First-principles data

* TaHf₂AlB₈ [P6/mmm, no. 191]: r²SCAN electronic DOS in a window of about ±0.4 eV centered on the Fermi energy 0.167 states/eV per atom